DFT results

PBEsol on HSE06 geometries run on Si3N4/GaN structure with polar interfaces, N vacancy (charge -1; 5.5 Å into the amorphous Si3N4 from the interface at the Ga face (0001) of GaN; nearest its centre are Si at 1.3 Å, N at 2.5 Å and N at 2.5 Å) in a stack (remark: atoms' shifts narrowly missed their lab check; one small model of the interface; includes a wider rearrangement of the stack; atoms move off their sites; a bond of the stack has broken) finished: defect-induced N 1s core-level binding energy shift (initial-state approximation, single atom at 2.8 Å from the defect centre, higher-valued of 2 groups there) = 0.07 eV, defect-induced initial-state ΔE_B(Si 2p) for one atom at a distance of 2.9 Å from the defect center = 0.20 eV, initial-state N 1s BE shift due to the defect for the atom with the lower of 2 distinct values 3.1 Å from its center = -1.03 eV, defect-induced N 1s core-level binding energy shift (initial-state approximation, single atom at 3.1 Å from the defect centre, higher-valued of 2 groups there) = -0.36 eV, defect-induced initial-state ΔE_B(N 1s) for one atom at a distance of 3.2 Å from the defect center = -0.24 eV, defect-induced initial-state ΔE_B(N 1s) for one atom at a distance of 3.3 Å from the defect center = -0.03 eV
PBEsol on r2SCAN geometries run on TiN(001)/a-HfO2/TiN(001) MIM structure with 5.2 added oxygen atoms per nm², C on O's site (in the electrode's outer plane; nearest its centre are C at 0.0 Å, N at 1.4 Å and Ti at 2.1 Å) in a stack (remark: atoms' shifts narrowly missed their lab check; one small model of the interface; the stack has a lower, rebuilt form; includes a wider rearrangement of the stack; atoms move off their sites) finished: defect-induced initial-state ΔE_B(N 1s) for one atom at a distance of 1.4 Å from the defect center = 0.41 eV, initial-state Ti 2p BE shift due to the defect for the atom with the lower of 2 distinct values 2.1 Å from its center = -0.19 eV, defect-induced Ti 2p core-level binding energy shift (initial-state approximation, single atom at 2.1 Å from the defect centre, higher-valued of 2 groups there) = -0.03 eV, initial-state ΔBE(Ti 2p) due to the defect (single atom, 3rd highest ΔBE of 3 site types 2.2 Å from defect center) = -0.23 eV, defect-induced Ti 2p BE shift without final-state effects (one atom 2.2 Å from the defect center, 2nd highest signed value of the 3 site types there) = -0.14 eV, initial-state Ti 2p core-electron binding energy shift (ΔCEBE) induced by the defect on one atom lying 2.2 Å from its centre, the highest in value of 3 classes at that radius = -0.05 eV